First-principles data

We ran rev-vdW-DF2 on the band of the O-H stretch of OH bonded to Hf and Si (one mode per cell) at the reacting site after the step O-HfCl3* + MeNH2 → O-HfCl2(NHMe)* + HCl (earlier: HfCl4 binds at O-H and loses Cl as HCl) on hydroxylated (101) face of α-cristobalite SiO2 with 4.9 OH nm⁻² present as single silanols (1.6 nm² cell) (remark: such values missed their lab check in r2SCAN+rVV10; the product may have lower forms) and found that its vibrational frequency in the harmonic approximation is 3549 cm-1.